hexagonal germania, nitrogen–nitrogen defect pair (N(O)–N(O)), charge -1, spin 1/2, about C1 symmetry, nucleus: Ge with 1 N at 1.75 Å and 3 O at 1.77 to 1.79 Å, 4.39 Å from the atom with the most spin / PBEsol on HSE06 geometries (remark: this charge is never the stable one; the isotropic part lacks core polarization) / isotropic ⁷³Ge hyperfine constant -16.3 MHz / uniaxial part (A∥ − A_iso)/2 of the Ge-73 hyperfine tensor -1.14 MHz
alpha-Al2O3 (space group R-3c), Ge on Al's site next to Hf on Al's site, charge -1, spin 1/2, about C3 symmetry, nucleus: Ge with 3 O at 2.01 Å, part of the defect and with the most spin / HSE (remark: the isotropic part lacks core polarization) / isotropic ⁷³Ge hyperfine constant -167 MHz / uniaxial part (A∥ − A_iso)/2 of the Ge-73 hyperfine tensor -30.6 MHz
diamond-cubic Ge (space group Fd-3m), Cu on Ge's site, at the measured lattice, charge -1, spin 1, about C3v symmetry, nucleus: Ge with 4 Ge at 2.45 to 2.46 Å, 3.96 Å from the atom with the most spin, mean of 6 alike / r²SCAN on HSE06 geometries (remark: the ground state is unsure; probably depends on the cell's size; sensitive to the k-mesh; rough, as it's sensitive to the k-mesh; the isotropic part lacks core polarization) / isotropic ⁷³Ge hyperfine constant -4.50 MHz / uniaxial part (A∥ − A_iso)/2 of the Ge-73 hyperfine tensor -1.12 MHz
beta-Ga2O3 (space group C2/m), Fe on Ga's site next to Ge on Ga's site, charge +1, spin 5/2, on the Ga site with 4 O at a mean 1.84 Å and the Ga site with 6 O at a mean 2.00 Å, about C1 symmetry, nucleus: Ge with 4 O at 1.75 to 1.77 Å, part of the defect, 3.51 Å from the atom with the most spin / PBEsol on HSE06 geometries (remark: the isotropic part lacks core polarization) / isotropic ⁷³Ge hyperfine constant -0.85 MHz / uniaxial part (A∥ − A_iso)/2 of the Ge-73 hyperfine tensor -0.06 MHz